Simulation summary

With HSE06//r²SCAN+rVV10, we obtain for an initially clean α-Al2O3(1-102) slab in which 0.8 oxygen atoms per nm² have each been exchanged for 2 F (in-plane supercell area: 1.22 nm2) a ΔE_vac vs. the unmodified surface (referenced to the potential deep in the slab) of 0.57 eV.